Calculated properties

When a (110)-oriented surface of HfNb2CN2 (I4mm, No. 107) (6.7-Å-thick slab) is calculated with r2SCAN+SOC, the vacuum work function is 2.80 eV.
We ran WC on the (110) surface of ZrCu2Zn (Fm-3m) (8.7 Å film) and found that its vacuum work function is 3.61 eV.
When a (100)-oriented surface of ErPdAsP (P4/nmm, No. 129) (3.9-Å-thick slab) is calculated with EV93, the vacuum work function is 3.68 eV.
When a (010)-oriented surface of In2B2As3Sb (Cm, No. 8) (5.6-Å-thick slab) is calculated with EV93, the vacuum work function is 4.43 eV.
We ran GGA-PBEsol on a (110)-oriented surface of MoRu3Al2 (P4/mmm, No. 123) (8.4-Å-thick slab) (remark: doubtful: this method may have relaxed the cell to another structure than the given one) and found that its vacuum work function is 4.86 eV.
We ran LDA on a (10-10)-oriented surface of Nb2Co3Sn (P6_3/mmc, No. 194) (4.3-Å-thick slab) and found that its vacuum work function is 4.12 eV.
We ran GGA-PBEsol on a (100)-oriented surface of VPt2Pd6 (Fmmm, No. 69) (7.7-Å-thick slab) and found that its vacuum work function is 5.08 eV.
We ran GGA-PBEsol on the (001) surface of Zr2Zn3 (Cmcm) (4.2 Å film) and found that its vacuum work function is 4.01 eV.
We ran LDA on a (0001) film of Ta5Mo2 (about 13 Å thick ({111} on the underlying cubic axes)) and found that its vacuum work function is 3.97 eV.
When a (11-20)-oriented surface of MgLaAg2 (P6_3/mmc, No. 194) (9.6-Å-thick slab) is calculated with r²SCAN, the vacuum work function is 3.30 eV.
We ran r²SCAN on a (110)-oriented surface of RhCu8 (I4/mmm, No. 139) (10.7-Å-thick slab) and found that its vacuum work function is 4.55 eV.
When a (10-10)-oriented surface of MgScCu2 (P6_3/mmc, No. 194) (3.8-Å-thick slab) is calculated with r2SCAN+rVV10, the vacuum work function is 3.41 eV.
When a (100)-oriented surface of ZrNi2Si2 (P4/nmm, No. 129) (7.6-Å-thick slab) is calculated with r²SCAN, the vacuum work function is 4.39 eV.
When a (100)-oriented surface of Pt2SnBi (Pmmn, No. 59) (8.4-Å-thick slab) is calculated with MS-PBEl, the vacuum work function is 4.34 eV.
When a (110)-oriented surface of MnCo5Ga4 (P4/mmm, No. 123) (8.0-Å-thick slab) is calculated with GGA-PBEsol, the vacuum work function is 4.94 eV.
When a (100)-oriented surface of Ag8Cu (C2/m, No. 12) (8.7-Å-thick slab) is calculated with vdW-DF3-opt2, the vacuum work function is 4.69 eV.
When a (10-10)-oriented surface of Zr6ZnSb2 (P-62m, No. 189) (6.6-Å-thick slab) is calculated with BEEF-vdW, the vacuum work function is 3.86 eV.
When a (010)-oriented surface of Hf2Se3 (P2_1/m, No. 11) (3.7-Å-thick slab) is calculated with r²SCAN, the vacuum work function is 4.43 eV.
We ran r2SCAN+D3(BJ) on the (100) surface of YNbSi (P4/nmm) (5.9 Å film) and found that its vacuum work function is 3.69 eV.
When a (110)-oriented surface of Sc3PdNi2 (P4/mmm, No. 123) (8.9-Å-thick slab) is calculated with HSE06, the vacuum work function is 3.52 eV.
We ran BEEF-vdW on a (110)-oriented film of HfIrSn (thickness ≈ 9 Å) and found that its vacuum work function is 4.25 eV.
We ran r2SCAN+D3(BJ) on the (10-10) surface of SrIrZn2 (P63/mmc) (3.7 Å film) (remark: doubtful) and found that its vacuum work function is 3.97 eV.
When the (10-10) surface of ScPdP (P-62m) (5.7 Å film) is calculated with HSE06, the vacuum work function is 3.13 eV.
We ran GGA-PBEsol on a (100)-oriented surface of ordered Zr0.75Ti0.25N (I4/mmm, No. 139) (4.5-Å-thick slab) and found that its vacuum work function is 2.54 eV.
We ran GGA-PBEsol on a (010)-oriented film of WPt3Ni (film thickness ~14 Å, plane indexed on the ordered lattice, Au replacing the outermost Pt atoms) and found that its vacuum work function is 5.30 eV.
When a (110)-oriented surface of Ba2Ca3Ag2 (C2/m, No. 12) (8.4-Å-thick slab) is calculated with HSE06, the vacuum work function is 2.53 eV.
We ran LDA on the (11-20) surface of LaYBi2 (R-3m) (6.8 Å film) and found that its vacuum work function is 3.85 eV.
We ran HSE06 on a (101)-oriented surface of NbV4Mn5 (P4/mmm, No. 123) (11.3-Å-thick slab) and found that its vacuum work function is 3.90 eV.
We ran r2SCAN+SOC on a (0001)-oriented surface of Nb4V2Mo3 (P-3m1, No. 164) (16.3-Å-thick slab) and found that its vacuum work function is 3.94 eV.
When the (11-20) surface of RuCoCu2Al6 (P3m1) (8.2 Å film) is calculated with SCAN+rVV10, the vacuum work function is 4.71 eV.
We ran TASK on a sheet of HfTiTe4 (P2/m) (2 layers) and found that its vacuum work function is 4.70 eV.
When a (110)-oriented surface of La2Rh2Ga (Cmce, No. 64) (10.1-Å-thick slab) is calculated with GGA-PBEsol, the vacuum work function is 3.16 eV.